Simulation summary

DFT-PBEsol run on in-plane O diffusion in the Σ5 (310)/[001] symmetric tilt GB of BCC Mo (remark: the same calculation in r2SCAN missed its lab check) finished: ΔE for moving the solute from its most stable bulk Mo site to the segregation site (negative = downhill) = -2.22 eV